Simulation summary

We ran DD-PBE0 on fluorine substituting for oxygen in amorphous InGaZnO4 generated with a cooling rate of 270 K/ps (E_F = E_C, relative to ½F2 and ½O2, O site bonded in the pristine host to Zn at 1.89, 1.95 and 2.10 Å and In at 2.17 Å) (remark: a learned potential made the glass; not checked against measurements; one site in one model; includes a lasting rearrangement of the glass) and found that its defect formation energy, q = -1 is -0.72 eV.
When gaseous SnMe2Cl2⁺ (doublet, cation of: dichlorodimethyltin) is calculated with ωB97X-D3(BJ), the center-to-ligand d_min(Sn–C) is 2.105 angstrom, the maximum centre-to-ligand Sn–C distance is 2.461 angstrom, the Sn–Cl distance (center to ligand) is 2.254 angstrom, the θ_C-Sn-C is 103 °, the smallest carbon–tin–chlorine angle is 96 ° and the widest C–Sn–Cl angle is 121 °.
When SiGe (space group F-43m) doped with 3.7×10²⁰ cm⁻³ N occupying 1.56% of the Ge sublattice (ordered alloy, neutral dopants in a periodic supercell, undoped r2SCAN lattice parameters, 3m site symmetry, without SOC) is calculated with LAK on r2SCAN geometries (remark: not checked against measurements), the energy of the L-point electron valley measured from the conduction-band edge, without doping is 0.451 eV.
When gaseous LaCl3(OH2) (name: aquatrichlorolanthanum) is calculated with CCSD(T)//ωB97X-D3(BJ) (remark: not checked against measurements), the vertical IP is 10.98 eV, the adiabatic ionisation potential (AIP) is 9.85 eV, the EA_v is 0.61 eV, the adiabatic electron affinity E_ea is 0.96 eV and the vertical detachment energy of the anion is 1.45 eV.
We ran RPBE//rev-vdW-DF2 on the reaction Cu(cyclo[CH2CH2CHCHCH2CHCHCH])(hfac)* → Cu(hfac)* + cyclo[CH2CH2CHCHCH2CHCHCH]* on Cu(111) (hfac: hexafluoroacetylacetonate) (remark: this method puts whole depositions too far uphill) and found that its reaction energy with each species adsorbed separately is -0.65 eV.
We ran scalar-relativistic LDA on an isolated system of one neutral krypton atom and one neutral cadmium atom (lowest electronic state obtained, classical binary collision, repulsive part of the potential only, energy in the centre-of-mass frame) (remark: not checked against measurements) and found that its MTCS at 100 eV is 4.88 Å², its MTCS at 300 eV is 3.08 Å², its MTCS at 1000 eV is 1.74 Å² and its MTCS at 3000 eV is 0.904 Å².
We ran binary-encounter-Bethe (BEB) theory on Hartree-Fock orbitals with an ωB97M-V threshold on gaseous RhCp(chd) (name: (1,3-cyclohexadiene)(cyclopentadienyl)rhodium) (remark: not checked against measurements; Hartree-Fock's electronic state may differ from DFT's) and found that its total ionization cross section at an incident electron energy of 50 eV is 28.4 Å², its total ionization cross section at an incident electron energy of 70 eV is 30.1 Å², its total ionization cross section at an incident electron energy of 100 eV is 29.4 Å², its total ionization cross section at an incident electron energy of 200 eV is 23.5 Å², its total ionization cross section at an incident electron energy of 500 eV is 13.9 Å² and its total ionization cross section at an incident electron energy of 1000 eV is 8.45 Å².
When an O atom (bonded to 2 In and 1 Ga at 1.83 to 2.16 Å) (the lower in coupling of 2 such) in amorphous In-Ga-Zn oxide (In:Ga:Zn = 2:1:1) (defect-free, quenched sample 5) is calculated with HSE06 on r2SCAN geometries (remark: such values missed their lab check; a learned potential made the glass), the C_Q(¹⁷O) is 5.31 MHz.
When a freestanding 0.8 nm (100) film of CuAl2 in I4/mcm, #140 (8 atomic layers, symmetric Al termination, as-cut d_12 = 1.09 Å to the subsurface Al layer, T = 300 K, I ∥ [001]) is calculated with PBEsol on rescaled r2SCAN geometries (remark: not checked against measurements), the width-normalised ballistic conductance for a chemical potential shift of -0.2 eV is 9.00 G₀/nm, the width-normalised ballistic conductance for a chemical potential shift of -0.1 eV is 8.80 G₀/nm, the width-normalised ballistic conductance for a chemical potential shift of +0.1 eV is 8.62 G₀/nm and the width-normalised ballistic conductance for a chemical potential shift of +0.2 eV is 9.78 G₀/nm.
We ran r2SCAN+rVV10 with HSE06 band edges on interstitial Ru in α-As2Te3 in C2/m (in the growth that favours it most, with chemical potentials relative to the elements of -1.46 eV for Ru) (remark: a lower state may be missing; not checked against measurements) and found that its formation energy in the +4 charge state with the Fermi level at the valence band maximum is 1.81 eV, its formation energy in the +2 charge state with the Fermi level at the valence band maximum is 1.38 eV, its formation energy in the +1 charge state with the Fermi level at the valence band maximum is 1.92 eV, its formation energy in the 0 charge state with the Fermi level at the valence band maximum is 2.17 eV and its defect formation energy at mid-gap is 2.14 eV.
When selenium substituting for oxygen in α-Al2O3 (net spin 1 μB at charge +3 and 0 μB at charge +2, in a metastable form at charge +3 and +2) is calculated with HSE06 (remark: one charge is never the lowest (negative U)), the ΔQ (+3/+2) is 8.67 amu^½ Å and the maximum atomic displacement between charge states +3 and +2 is 0.98 angstrom.
When the reaction 8/3 IrAl(s) + Ir(acac)(CO)2(g) → 4/3 Al2O3(s) + 11/3 Ir(s) + 21/4 C(s) + 7/4 CH4(g) (acac: acetylacetonate) is calculated with RPBE//rev-vdW-DF2 (remark: this method missed its lab check, putting depositions too far uphill), the ΔE_el for the reaction is -7.73 eV, the Δ_rG at 200 °C, p_i = 1 bar for every gas is -7.38 eV, the Δ_rG at 300 °C, p_i = 1 bar for every gas is -7.28 eV and the Δ_rG at 400 °C, p_i = 1 bar for every gas is -7.18 eV.
When ZrB2 in P6/mmm, #191 (AlB2-type crystal, [-12-10] shear loading on (10-10), cell otherwise free to relax) is calculated with r²SCAN, the true shear stress at a shear strain of 19.2% is 35.6 GPa and the true shear stress at a shear strain of 21% is 33.2 GPa.
When the reaction 1/2 Br2(g) → Br(surface) on Br/TiN(100) with 16.8 Br atoms nm⁻² adsorbed on the originally clean surface (0.71 nm² supercell) is calculated with r2SCAN+rVV10 (remark: not checked against measurements; a rebuilt layer, which a real surface needn't reach; the slab may be too thin), the integral reaction energy at this coverage, averaged from zero coverage is -1.21 eV and the incremental reaction energy, averaged from 11.2 per nm² up to this coverage is -0.43 eV.
When aqueous [WO2(C2O4)(OH)(H2O)]⁻ (distorted octahedral, singlet, ligand bound by 2 carboxyl O; ligand, in any protonation state: oxalate) is calculated with B3LYP-D4/C-PCM with no outer waters, the W–O(carboxy) bond length, shortest is 2.070 angstrom, the maximum bond length d(W–O) to the ligand's carboxyl oxygen is 2.160 angstrom, the shortest bond length from W to oxo is 1.732 Å, the longest bond length from W to oxo is 1.740 Å, the W–OH bond length is 1.915 angstrom and the W–O(H2O) bond length is 2.394 angstrom.
When one Cl atom captured by the Al monovacancy in Ru2Al3 in I4/mmm, #139 (symmetry-distinct Al site of lowest energy, 4 Cl–Ru and 5 Cl–Al contacts, vacancy creation included, Cl via conversion of HCl to H2, elemental Al reservoir) is calculated with r2SCAN+rVV10 on rescaled r2SCAN geometries (remark: not checked against measurements), the solution energy without ZPE correction is 3.71 eV and the solution energy with zero-point vibrational energy (ZPVE) evaluated at the r2SCAN level is 3.72 eV.
We ran r2SCAN + Boltzmann transport with electron-phonon scattering on ε-HfH2 in I4/mmm, #139 (remark: this method missed its lab check on Hall coefficients for a constant mean free path) and found that its low-field Hall coefficient R_0 for H ∥ a at T = 295 K is -5.75 ×10⁻¹⁰ m³/C, its low-field ordinary R_H (295 K, H ∥ c) is -11.7 ×10⁻¹⁰ m³/C, its orientationally averaged weak-field ordinary Hall coefficient at 295 K is -7.74 ×10⁻¹⁰ m³/C and its Hall mobility μ_H limited by electron-phonon scattering (T = 295 K, from orientationally averaged quantities) is 59 cm²/Vs.
We ran scalar-relativistic LDA on an isolated system of one neutral potassium atom and one neutral tungsten atom (lowest electronic state found, relative to the separated-atom limit) (remark: not checked against measurements) and found that its interaction energy ΔE_int at 0.3 Å is 8065.6 eV, its interaction energy ΔE_int at 0.35 Å is 5384.1 eV, its interaction energy ΔE_int at 0.4 Å is 3704.4 eV, its interaction energy ΔE_int at 0.45 Å is 2595.1 eV, its interaction energy ΔE_int at 0.5 Å is 1859.3 eV and its interaction energy ΔE_int at 0.6 Å is 1024.1 eV.
When monolayer CuInP2S6 in the CuInP2S6-type structure (polar mode amplitude set to zero at the polar-phase cell parameters, biaxial strain -2%) is calculated with PBEsol (remark: not checked against measurements), the ΔE relative to the polar state is 163.53 meV per 10-atom cell.
We ran RPBE//r2SCAN+rVV10 on the reaction Ni(acac)* + F* + Sn(acac)2(g) → Ni(acac)2* + SnF(acac)(g) at a top Ni atom (originally bonded to 5 F) on (110)-oriented NiF2 surface (1.20 nm² supercell) (remark: not checked against measurements; crowded by its periodic images) and found that its reaction energy of the ligand's uptake is 1.42 eV.
We ran PBEsol on lutetium-doped wurtzite AlN (33.3% of cation sites) ((0001) film, -3% biaxial strain, one Al32Lu16N48 SQS, single-domain) (remark: not checked against measurements) and found that its stiffness tensor element c11 is 287 GPa, its stiffness tensor element c12 is 151 GPa, its stiffness tensor element c13 is 131 GPa, its stiffness tensor element c33 is 274 GPa and its stiffness tensor element c44 is 60 GPa.
We ran r2SCAN-D4//ωB97X-D3(BJ) on the gas-phase dissociation YOF → YO + F (remark: not checked against measurements) and found that its bond dissociation energy at 0 K is 5.97 eV.
When an O atom (bonded to 3 In and 1 Ga; 3.17 Å from the defect) at an O vacancy (charge 0; the missing O was bonded to 4 In; nearest metals In at 1.7 Å, In at 2.3 Å, In at 2.6 Å, In at 2.7 Å and Ga at 3.4 Å) in amorphous In-Ga-Zn-O (In:Ga:Zn = 10:1:1) is calculated with HSE06 on r2SCAN geometries (remark: such values missed their lab check; a learned potential made the glass; it may ionize in a larger cell), the C_Q(¹⁷O) is 2.36 MHz.
When CH2NH on the (111) surface of nickel is calculated with rev-vdW-DF2 (remark: this method missed its lab check on binding energies), the ΔG_ads (harmonic approximation, 200 °C, 10 Pa) is -0.05 eV, the ΔG_ads (harmonic approximation, 300 °C, 10 Pa) is 0.21 eV and the ΔG_ads (harmonic approximation, 400 °C, 10 Pa) is 0.48 eV.